Formula	System	Method	Remark	Result
clean copper (111) surface	ordered monolayer of the alcohol C4H10O (R-OH → RO* + ½ H2, R = butyl)	optB88-vdW on rev-vdW-DF2 geometries	not checked against measurements; a small difference, which magnifies errors	ΔE_rxn per additional molecule for a coverage change from 3.64 to 4.55 nm⁻² (exothermic if negative) -0.6 eV; ΔE_rxn per additional molecule for a coverage change from 4.55 to 5.21 nm⁻² (exothermic if negative) -0.1 eV
pristine α-Al2O3(0001)	ordered monolayer of the carboxylic acid C12H22O2 (R-COOH → RCOO* + H*, R = undec-10-enyl, H* on a surface anion)	r2SCAN+rVV10 on rev-vdW-DF2 geometries	not checked against measurements; a small difference, which magnifies errors	ΔE_rxn per additional molecule for a coverage change from 2.56 to 3.41 nm⁻² (exothermic if negative) -3.8 eV; ΔE_rxn per additional molecule for a coverage change from 3.41 to 5.11 nm⁻² (exothermic if negative) -2.9 eV
non-crystalline HfO2 with 6.7 surface OH groups per square nanometer	inhibitor layer of isopropanol (bound by iPrOH + OH* → C3H7O* + H2O), simulation cell cross-section 1.19 nm²	optB88-vdW//r2SCAN+rVV10	r2SCAN+rVV10 missed its lab check on layers' densities and losses; one patch of a glass that a learned potential made	mean reaction energy of the molecules added between 0 and 0.8 per nm² -0.26 eV; mean reaction energy of the molecules added between 0.8 and 1.7 per nm² -0.31 eV; mean reaction energy of the molecules added between 1.7 and 2.5 per nm² -0.32 eV; mean reaction energy of the molecules added between 2.5 and 3.3 per nm² -0.01 eV; mean reaction energy of the molecules added between 3.3 and 4.2 per nm² -0.20 eV
bare W(110)	ordered monolayer of the carboxylic acid C13H10O2 (R-COOH → RCOO* + ½ H2, R = biphenyl-4-yl)	rev-vdW-DF2	not checked against measurements; a small difference, which magnifies errors	ΔE_rxn per additional molecule for a coverage change from 4.04 to 4.72 nm⁻² (exothermic if negative) -3.0 eV
bare anatase TiO2(101)	ordered monolayer of the amine C4H11N (R-NH2 → RNH2*, R = butyl)	BEEF-vdW on rev-vdW-DF2 geometries	not checked against measurements; a small difference, which magnifies errors	ΔE_rxn per additional molecule for a coverage change from 2.58 to 3.45 nm⁻² (exothermic if negative) -1.1 eV; ΔE_rxn per additional molecule for a coverage change from 3.45 to 5.17 nm⁻² (exothermic if negative) -0.8 eV
pristine Ru(0001)	inhibitor layer of chlorotrimethylsilane (bound by SiMe3Cl → SiC3H8Cl* + ½ H2), simulation cell cross-section 1.57 nm²	optB88-vdW//r2SCAN+rVV10	r2SCAN+rVV10 missed its lab check on layers' densities and losses; a denser layer of further products may form; a molecule has in effect broken; another form might fill its gaps	mean reaction energy of the molecules added between 0.6 and 1.9 per nm² -1.00 eV
bare (111)-oriented Cu2O surface	ordered monolayer of the phosphonic acid C4H11O3P (R-PO(OH)2 → RPO3H* + H*, R = butyl, H* on a surface anion)	rev-vdW-DF2	not checked against measurements; a non-stoichiometric surface may be more stable; a small difference, which magnifies errors; at one density or more, not every molecule is bonded to the surface; at one density or more, protons moved, so the layer isn't quite the equation's product; at one density or more, includes a rearrangement of the surface	ΔE_rxn per additional molecule for a coverage change from 3.23 to 4.84 nm⁻² (exothermic if negative) -1.7 eV
bare Mo(110)	ordered monolayer of the thiol C11H24S (R-SH → RS* + ½ H2, R = undecyl)	r2SCAN+rVV10 on rev-vdW-DF2 geometries	not checked against measurements; a small difference, which magnifies errors	ΔE_rxn per additional molecule for a coverage change from 3.58 to 4.09 nm⁻² (exothermic if negative) -3.4 eV; ΔE_rxn per additional molecule for a coverage change from 4.09 to 4.77 nm⁻² (exothermic if negative) -3.3 eV
non-crystalline SiO2 with 4.1 surface OH groups per square nanometer	inhibitor layer of acetic acid (bound by AcOH + OH* → C2H3O2* + H2O), simulation cell cross-section 1.45 nm²	r2SCAN+rVV10	this method missed its lab check on layers' densities and losses; one patch of a glass that a learned potential made; the slab has a lower form	mean reaction energy of the molecules added between 0 and 0.7 per nm² -0.14 eV; mean reaction energy of the molecules added between 0.7 and 1.4 per nm² 0.21 eV; mean reaction energy of the molecules added between 1.4 and 2.1 per nm² -0.02 eV; mean reaction energy of the molecules added between 2.1 and 2.8 per nm² 0.21 eV; mean reaction energy of the molecules added between 2.8 and 3.4 per nm² 0.17 eV; mean reaction energy of the molecules added between 3.4 and 4.1 per nm² 0.61 eV
clean tantalum (110) surface	ordered monolayer of the thiol C2H6S (R-SH → RS* + ½ H2, R = ethyl)	rev-vdW-DF2	not checked against measurements; a small difference, which magnifies errors	ΔE_rxn per additional molecule for a coverage change from 3.72 to 4.35 nm⁻² (exothermic if negative) -2.3 eV; ΔE_rxn per additional molecule for a coverage change from 4.35 to 5.21 nm⁻² (exothermic if negative) -2.1 eV
bare (001)-oriented monoclinic WO3 surface	ordered monolayer of the alcohol C12H26O (R-OH → RO* + H*, R = dodecyl, H* on a surface anion)	rev-vdW-DF2	not checked against measurements; a small difference, which magnifies errors; at one density or more, protons moved, so the layer isn't quite the equation's product	ΔE_rxn per additional molecule for a coverage change from 1.84 to 3.69 nm⁻² (exothermic if negative) -2.4 eV
bare TiN(100)	inhibitor layer of HCOOH (bound by HCOOH → CHO2* + ½ H2), 1.78 nm² cell	RPBE//r2SCAN+rVV10	r2SCAN+rVV10 missed its lab check on layers' densities and losses; its electronic state is in doubt	mean reaction energy of the molecules added between 0 and 0.6 per nm² -1.57 eV; mean reaction energy of the molecules added between 0.6 and 1.1 per nm² -1.58 eV; mean reaction energy of the molecules added between 1.1 and 1.7 per nm² -1.53 eV; mean reaction energy of the molecules added between 1.7 and 2.2 per nm² -1.48 eV; mean reaction energy of the molecules added between 2.2 and 3.4 per nm² -1.39 eV; mean reaction energy of the molecules added between 3.4 and 3.9 per nm² -1.36 eV